Simulation summary

| formula | space group | method | result |
|---|---|---|---|
| Na2AgGdBr6 | C2 | r2SCAN+rVV10 shifted to the HSE06 gap | refractive index in the long-wavelength limit 1.77; high-frequency dielectric constant 3.14; refractive index n (λ = 589 nm) 1.80; birefringence Δn at long wavelengths 0.019; refractive-index anisotropy at 589 nm 0.021; Abbe number 39 |
| La<sub>2</sub>NiIr<sub>2</sub> intermetallic | Immm | r2SCAN | elastic tensor component C<sub>44</sub> 9.1 GPa; elastic tensor component C<sub>55</sub> 11.5 GPa; elastic tensor component C<sub>66</sub> 34.5 GPa |
| W<sub>2</sub>PdPt<sub>3</sub> intermetallic | Pmm2 | r2SCAN | avg. Bader vol. (W) 13.3 Å3; avg. Bader vol. (Pd) 14.5 Å3; avg. Bader vol. (Pt) 16.5 Å3 |
| MgTa2Ni9 | P4/mmm | r2SCAN | optical reflectivity R at 450 nm 63 %; optical reflectivity R at 550 nm 62 %; optical reflectivity R at 633 nm 62 %; optical reflectivity R at 650 nm 62 % |